Calculated properties

2L MoSSe (SeMoS–SMoSe, AbA BcB stacking), ε_biaxial = -2%, registry given bottom first, anions in caps | HSE06 on r²SCAN+rVV10 geometries (remark: not checked against measurements) | theoretical band gap 1.7 eV
halite-structure MgO with 4 Sc and 2 vacancies on the Mg sublattice per 16 formula units, most stable configuration found, cell and ions fully relaxed, C2/m symmetry | r²SCAN+rVV10 (remark: not checked against measurements) | theoretical band gap 4.9 eV
layered hexagonal (held flat) AlN with O on 6.25% of the anion sites and compensating vacancies on 2.08% of the cation sites, clamped to the wurtzite phase's (0001) plane at +3% biaxial strain, Al47N45O3 cell | r²SCAN+rVV10 (remark: the same calculation in HSE06 missed its lab check) | theoretical band gap (counting any defect levels) 4.2 eV
polar orthorhombic (Pca21) ZrO2 with La on 6.25% of the cation sites and Ta on 6.25% of the cation sites, (001) film at 0% biaxial strain, one quasi-random Zr28La2Ta2O64 cell, lowest unconstrained path found for polarization reversal in 32 formula units | HSE06 on r²SCAN+rVV10 geometries | theoretical band gap (at the transition state) 5.3 eV
polar orthorhombic (Pca21) Hf0.5Zr0.5O2 with Ba on 3.12% of the cation sites and compensating vacancies on 1.56% of the O sites, clamped to the polar phase's (111) plane at -2% biaxial strain, in its own lowest orientation, one quasi-random Zr16Hf15BaO63 cell | PBEsol (remark: not checked against measurements) | theoretical band gap (counting any defect levels) 3.8 eV
wurtzite GaN with Zn on 16.7% of the cation sites and Si on 16.7% of the cation sites, (0001) film at -2% biaxial strain, one quasi-random Ga32Zn8Si8N48 cell | HSE06 on r²SCAN+rVV10 geometries (remark: this method missed its lab check) | theoretical band gap (counting any defect levels) 2.7 eV
Hf0.5Zr0.5O2 in the antipolar Pbca structure, dual-substituted on the cation sublattice with 9.38% Y and 9.38% V, zero external stress, random alloy modelled by one Hf13Zr13Y3V3O64 SQS | r2SCAN (remark: not checked against measurements) | theoretical band gap (counting any defect levels) 1.9 eV
Sc/H co-doped ZrO2 (antipolar o-phase, Pbca, 6.25% Sc on cation sites, 3.12% H on anion sites), zero external stress, random alloy modelled by one Zr30Sc2O62H2 SQS | HSE06 on r²SCAN+rVV10 geometries (remark: not checked against measurements) | theoretical band gap (counting any defect levels) 5.3 eV